Q: What does harmonic transition-state theory on RPBE//rev-vdW-DF2 give for the reaction SiH2I2* → SiHI2* + H* on Si-terminated MnP-type RhSi(011) (axes b < a < c) precovered with 4.4 PF3 per nm² (1.58 nm² cell)?
A: The log10 kb (s⁻¹ per site, unit coverages) at 300 °C is 4.9 and the log₁₀ of the reaction probability per gas-surface collision at 300 °C, without blocking by the layer is -26.1.

Task: estimate the harmonic transition-state theory on optB88-vdW//rev-vdW-DF2 result for the reaction ScCp3* → ScCp2* + (Cp)* on Sc/Si-terminated ScSi(010) (axes c < a < b) (remark: the same calculation in rev-vdW-DF2 missed its lab check on barriers; only an estimate, as no saddle converged).
Answer: log10 kb (s⁻¹ per site, unit coverages) at 300 °C 3.4 and log10 of the reaction probability per incident gas molecule at 300 °C 0.0

Task: estimate the harmonic transition-state theory on r²SCAN+rVV10//rev-vdW-DF2 result for the reaction TiCp2* + H* → Ti(Cp)* + CpH* on Si-terminated C49-TiSi2(021) (axes a < c < b) (remark: the same calculation in rev-vdW-DF2 missed its lab check on barriers; the saddle is only one stage's, and another may be higher; DFT didn't follow the whole path).
Answer: log10 kb (s⁻¹ per site, unit coverages) at 300 °C -1.5

Q: What does harmonic transition-state theory on optB88-vdW//rev-vdW-DF2 give for the reaction Si2H6* → SiH3SiH2* + H* on Si-terminated CoSi2(111) precovered with 2.7 Me-amd per nm² (1.49 nm² cell, Me-amd: N,N'-dimethylacetamidinate) (remark: the same calculation in rev-vdW-DF2 missed its lab check on clean surfaces' barriers; the layer rearranges into a lower form than its reference; the layer rearranges into a higher form than its reference, and a lower one may exist; the layer has a lower arrangement that the search missed)?
A: The log10 kb (s⁻¹ per site, unit coverages) at 300 °C is 4.2.